compound & space group & system & method & remark & result \\
\hline
vitreous Hf$_{2}$Si$_{2}$O$_{5}$N$_{2}$ & - & reaction Si-O + HBr → Si-Br + H-O of one molecule with one Si-O bond, scission of a representative 1.67 Å bond, with 2 O and 2 N around the attacked silicon and 2 Si subtending 129° at the leaving oxygen & transition-state theory on r²SCAN+rVV10 & not checked against measurements; a learned potential made the glass; other bonds change too; the search is unsure in glasses with a metal; the highest of 2 saddles; includes the molecule's move from another atom, where it may react more easily; no tunnelling or back reaction & log₁₀ of the elementary-step rate constant in s⁻¹ once the molecule has reached the bond, at 400 °C 11.9; log₁₀ of the elementary-step rate constant in s⁻¹ once the molecule has reached the bond, at 900 °C 12.1 \\
wurtzite gallium nitride & P6$_{3}$mc, hexagonal & V$_{\mathrm{Ga}}$-P$_{\mathrm{N}}$ associate, total magnetization (μB): 1 for q = 0, 0 for q = -1 & r2SCAN meta-GGA & the same atoms are lower as another defect; it has rearranged away from the named sites; one charge would lose its carrier to a band & mass-weighted displacement ΔQ between charge states 0 and -1 9.51 amu^½ Å; largest single-atom relaxation between charge states 0 and -1 1.11 Å \\
ScAl7N8 & Cm & Na incorporated on the Sc sublattice, an ordered alloy & DD-RSH-CAM & a further charge may be stable & highest stable charge state 4 e; lowest stable charge state -2 e \\
β-Si$_{3}$N$_{4}$(0001) with 6.0 NH$_{2}$/nm² and 6.0 NH/nm² & - & band of the bend of NH bonded to two Si (the lower in wavenumber of 2 such; 2 modes per cell) at the reacting site before the step N-H* + MoF6 → N-MoF5* + HF, computational cell 1.5 nm² in area & r²SCAN+rVV10 & not checked against measurements; other bonds also changed, which the equation doesn't show & per-cell infrared absorption intensity for light polarized normal to the surface 0.4 km/mol \\
OH-terminated α-cristobalite SiO$_{2}$(101) with 4.9 OH nm⁻² as single silanols & - & reaction O-SiH2I* + H2O2 → O-SiHI(OH)* + H2O (oxidant's insertion; following O-H* + SiH2I2 → O-SiH2I* + HI; the grafted Si is bonded to one O of the surface), simulation box cross-sectional area: 1.63 nm2 & r²SCAN+rVV10 & not checked against measurements; other bonds change too & energy of reaction ΔE$_{r}$ (reactants and products both separated) -4.96 eV; ΔE$_{rxn}$ from separated reactants to products still adsorbed on the surface -5.71 eV; energy of desorption of the volatile reaction product 0.76 eV \\
(2×1)-reconstructed Ge(100) surface with each dimer atom capped by a single H & - & band of the bend of GeH bonded to three Ge (4 modes per cell) at the reacting site after the step Ge-H* + MoO2Cl2 → Ge-MoO2Cl* + HCl, computational cell 1.3 nm² in area & r²SCAN+rVV10 & not checked against measurements; the product may have lower forms & per-cell infrared absorption intensity for light polarized normal to the surface 0.7 km/mol \\
a free-standing (001) film of 6 cation layers cut from polar orthorhombic (Pca21) HfO2 & - & polar axis c, 1×2 cell, with 2 × (OH⁻ added on the positive face and H⁺ added on the negative face), doped with 2 N for O and 1 O vacancy per 52 Å² cell, dopants in the middle layers & LDA on r²SCAN+rVV10 geometries & not checked against measurements; the doped film is only metastable; includes a rearrangement of a face & solution energy with NH$_{3}$ consumed and H$_{2}$O released 2.960 eV per N \\
cubic Y2O3 & Ia-3 & Ni on Y's site, on the Y site with 6 O neighbours at a mean 2.28 Å, net spin 2 μB at charge -1 and 1 μB at charge -2, in a metastable form at charge -2 & DD-r²SCAN & - & (1-/2-) defect level above the top of the valence band 5.99 eV; (1-/2-) defect level below the bottom of the conduction band 0.83 eV \\
the gas-phase dissociative ionization e⁻ + Nb(SiMe3)Cl4 → NbCl4⁺ + SiMe3 + 2 e⁻ & - & - & B2GP-PLYP-D3(BJ)//ωB97X-D3(BJ) & not checked against measurements & 0 K thermochemical threshold energy 9.42 eV \\
clean rutile TiO$_{2}$ (110) surface & - & ordered monolayer of the thiol C7H8S (R-SH → RS* + H*, R = benzyl, H* on a surface anion), 3.49 molecules per square nanometre, with 2 in the computational cell & optB88-vdW on rev-vdW-DF2 geometries & this kind of calculation missed its lab check; sensitive to the slab's thickness; such changes were mostly too negative; protons moved, so the layer isn't quite the equation's product & ΔWF upon coating (vacuum-level offset, band bending not included) -1.22 eV \\
step CH$_{3}$CH* → CH$_{3}$* + CH* on the (001) surface of η2-CuAl (b < c < a) with Al/Cu termination & - & - & rev-vdW-DF2 & this method missed its lab check & barrier height from the adsorbed reactant to the transition state 2.06 eV \\
the aqueous cleavage of the Si-O bond of Si(OSiH3)(OH)2-OSiH3 (a cluster model of SiO2) by H3PO4 & - & 2 further explicit waters, etchant at 1 mol/L, associative path & r²SCAN-D4/SMD//B3LYP-D4 & this method missed its lab check & Gibbs free energy of the reactant complex relative to the separated reactants at 25 °C 15.0 kJ/mol; G$_{rel}$ of the 1st TS (forming Si–O bond, 25 °C, zero at separated reactants) 40.5 kJ/mol; Gibbs free energy of the first intermediate (adduct) relative to the separated reactants at 25 °C 33.8 kJ/mol; ΔG of TS2 vs. separated reactants (H transfer, 25 °C) 60.3 kJ/mol; ΔG(IM2) relative to isolated reactants (adduct, T = 25 °C) 59.1 kJ/mol; product-complex free energy at 25 °C, referenced to the free reactants 16.4 kJ/mol \\
zinc blende cadmium telluride & F-43m, cubic & V$_{\mathrm{Te}}$-V$_{\mathrm{Cd}}$ associate, net charge +2 e & r2SCAN meta-GGA & such values missed their lab check, which had only other elements & initial-state Te 3d core-level binding energy shift relative to the pristine crystal, averaged over 2 atoms at 4.9 Å from the defect center (higher value of 2 inequivalent site types at that distance) 0.69 eV; initial-state Cd 3d core-level binding-energy shift relative to the perfect crystal, averaged over 2 atoms 5.3 Å from the defect center 0.81 eV; initial-state Cd 3d BE shift vs. pristine bulk (one atom, 5.7 Å from defect center) 0.14 eV; initial-state Cd 3d core-level binding-energy shift relative to the perfect crystal, averaged over 2 atoms 5.8 Å from the defect center 0.33 eV \\
Si dangling orbital (•Si≡Ge2Si) in the near-interface region of HfO$_{2}$/SiO$_{2}$ on (001)-oriented Si$_{0.75}$Ge$_{0.25}$ strained to the Si lattice & - & 0.6 Å into the Si0.75Ge0.25 from interface 4, the lower (001) face of Si0.75Ge0.25 against SiO2, total charge -1, reaction: Si-H → bare Si + H in a nearby bond & r2SCAN meta-GGA & one path at one site in one model; the bonds that change differ from those named; the same calculation in HSE06 missed its lab check & E$_{a}$,rev 0.45 eV \\
amorphous oxide of In and Zn in the atomic ratio 1:2 & - & O atom (neighbours Zn at 1.95 Å (which has 4 O), Zn at 1.99 Å (3 O), In at 2.11 Å (5 O), In at 2.34 Å (6 O); 2.7 Å from the defect) at an O vacancy holding two H (charge 0; as two H on metals; the missing O was bonded to 1 In and 3 Zn; nearest metals Zn at 1.9 Å, Zn at 2.0 Å, In at 2.1 Å, Zn at 2.7 Å and Zn at 2.9 Å) & HSE06 on r²SCAN geometries & such values missed their lab check; a learned potential made the glass & ¹⁷O quadrupole coupling C_Q (eQV_zz/h) 1.64 MHz; EFG asymmetry parameter η 0.25 \\
fluorinated α-Al2O3(0001), with 10.2 F per nm² & - & reaction Al(CH3COO)2* + F* + CH3COOH(g) → Al(CH3COO)3* + HF(g) at a top Al atom (originally bonded to 3 F and 3 O), in a rebuilt form of the surface, 1.37 nm² cell & r²SCAN+rVV10 & not checked against measurements; the surface has many rebuilt forms, and lower ones may exist & reaction energy of the ligand uptake step 0.13 eV \\